Ca3InO (#221), hafnium incorporated on the calcium sublattice, 1 out of 21
functional: SevenNet-0 (machine-learned potential)
energy of substitution: 1.08 eV

ordered SnS0.75Se1.25 (#156), arsenic incorporated on the selenium sublattice (site 2 of 5), 1 out of 15
functional: SevenNet-l3i5+D3(BJ) (machine-learned potential)
energy of substitution: 0.99 eV

Pd3AuBi6Sb2 (#148), mercury incorporated on the gold sublattice, 1 out of 4
functional: MS-B86bl
remark: doubtful: it includes the strain energy of another functional's geometry
energy of substitution: 0.66 eV

TiTaSn4 (#140), zirconium incorporated on the tantalum sublattice, 1 out of 4
functional: WC
remark: doubtful: it includes the strain energy of another functional's geometry
energy of substitution: -0.66 eV

MgPbSnS3 (#156), silver incorporated on the tin sublattice (site 1 of 2), 1 out of 8
functional: DFT-PBEsol
energy of substitution: 0.69 eV

Ti3TaIn2 (#123), hafnium incorporated on the tantalum sublattice, 1 out of 4
functional: PET-OMAD-S (machine-learned potential)
energy of substitution: 0.38 eV

CsRbTe (#129), selenium incorporated on the tellurium sublattice, 1 out of 8
functional: r2SCAN+D4
energy of substitution: -0.09 eV

ordered AlAs0.75Sb0.25 (#8), cadmium incorporated on the aluminum sublattice (site 3 of 6), 1 out of 24
functional: DFT-HSE06
remark: doubtful: it includes the strain energy of another functional's geometry
energy of substitution: 1.45 eV

Sr2Al3Sn (#166), calcium incorporated on the strontium sublattice, 1 out of 8
functional: AM05
remark: doubtful: it includes the strain energy of another functional's geometry
energy of substitution: -0.03 eV

Rh2AgSe4 (#141), iodine incorporated on the selenium sublattice, 1 out of 16
functional: rev-vdW-DF2
remark: doubtful: it includes the strain energy of another functional's geometry
energy of substitution: 0.00 eV

CdO (Fm-3m), Br substituting for O, 1 in 16
functional: DFT-PBEsol
energy of substitution: 2.48 eV

ZrTi2N3 (#164), phosphorus incorporated on the nitrogen sublattice (site 4 of 4), 1 out of 24
functional: DFT (LDA)
remark: doubtful: it includes the strain energy of another functional's geometry
energy of substitution: 5.01 eV

Nb4W2Mo3 (P-3m1), Hf substituting for Nb (14-fold site), 1 in 16
functional: optB88-vdW
remark: doubtful: it includes the strain energy of another functional's geometry
energy of substitution: 0.06 eV

RuCoCu2 (#123), platinum incorporated on the cobalt sublattice, 1 out of 9
functional: DFT-r2SCAN
remark: doubtful
energy of substitution: -0.61 eV

Ta3B4 (Immm), Re substituting for Ta (7-fold site), 1 in 15
functional: DFT-HSE06
energy of substitution: 1.74 eV

Pb5CdSe3Te3 (#1), bismuth incorporated on the tellurium sublattice (next to 1 Cd and 5 Pb), 1 out of 6
functional: DFT-PBEsol
energy of substitution: 1.47 eV

ordered Mg0.5Cd0.25Hg0.25Se (#156), aluminum incorporated on the cadmium sublattice, 1 out of 4
functional: DFT-r2SCAN
remark: doubtful
energy of substitution: 0.39 eV

CrIr5 (#123), nickel incorporated on the iridium sublattice (site 2 of 3), 1 out of 45
functional: SevenNet-l3i5 (machine-learned potential)
energy of substitution: -0.24 eV

HfNb2Mo (P4/mmm), Cr substituting for Nb, 1 in 16
functional: DFT-HSE06
energy of substitution: 1.89 eV

L12 Pd3Sn, titanium incorporated on the tin sublattice, 1 out of 8
functional: DFT-r2SCAN
energy of substitution: -0.59 eV

Ca2Au9Sn (#12), palladium incorporated on the gold sublattice (6-fold site), 1 out of 27
functional: r2SCAN+SOC
remark: doubtful: it includes the strain energy of another functional's geometry
energy of substitution: -0.29 eV

Rh2Al5 (#194), zinc incorporated on the aluminum sublattice (next to 8 Al and 4 Rh), 1 out of 20
functional: DFT-HSE06
remark: doubtful: it includes the strain energy of another functional's geometry
energy of substitution: 0.63 eV

HfTi4NbN6 (#99), lead incorporated on the hafnium sublattice, 1 out of 4
functional: DFT-PBEsol
energy of substitution: 7.46 eV

ordered MgSe0.25Te0.75 (#160), arsenic incorporated on the selenium sublattice, 1 out of 4
functional: DFT-r2SCAN
energy of substitution: 2.77 eV

BaRhCu2 (R3m), Cs substituting for Ba, 1 in 8
functional: DFT-r2SCAN
energy of substitution: 1.75 eV

MoAl4 (Cm), Pt substituting for Mo (10-fold site), 1 in 6
functional: optB86b-vdW
remark: doubtful: it includes the strain energy of another functional's geometry
energy of substitution: -0.76 eV

CsBiO2 (#15), lead incorporated on the bismuth sublattice, 1 out of 8
functional: WC
remark: doubtful: it includes the strain energy of another functional's geometry
energy of substitution: 1.10 eV

ordered Mg0.5Hg0.5Se (#1), zinc incorporated on the mercury sublattice (site 1 of 2), 1 out of 8
functional: DFT-HSE06
remark: doubtful: it includes the strain energy of another functional's geometry
energy of substitution: -1.06 eV

Sc5Si3 (P63/mcm), Cd substituting for Sc (15-fold site), 1 in 20
functional: DFT (LDA)
remark: doubtful: it includes the strain energy of another functional's geometry
energy of substitution: 1.46 eV

PdPt2Sb2 (#166), gallium incorporated on the antimony sublattice, 1 out of 14
functional: PET-OMAD-S (machine-learned potential)
energy of substitution: 0.04 eV

Y3TiFe8 (Cm), Ni substituting for Fe (site 2 of 4), 1 in 24
functional: DFT-PBEsol
remark: doubtful
energy of substitution: -0.35 eV

chalcopyrite AgAlSe2 (#122), phosphorus incorporated on the selenium sublattice, 1 out of 16
functional: BLYP
remark: doubtful: it includes the strain energy of another functional's geometry
energy of substitution: 1.47 eV